Au2Y3La2 (C2/m) | DFT-r2SCAN | net magnetization: 0.0 μ_B/atom
Ti2MnCu (Fm-3m) | DFT-r2SCAN | net magnetization: 0.0 μ_B/atom